First-principles data

Q: What does PBEsol on r²SCAN+rVV10 geometries give for a free-standing (101) film of 6 cation layers cut from tetragonal (P42/nmc) ZrO2 (indexed on a 3.6 × 3.6 × 5.2 Å cell, bare, doped with 1 Y for Zr and 1 interstitial H per 45 Å² cell, dopants in the second cation layer) (remark: the same calculation in r2SCAN+rVV10 missed its lab check; the doped film is only metastable with the dopants in the middle)?
A: The E_seg (vs. film center, negative = favorable) is -0.366 eV per Y.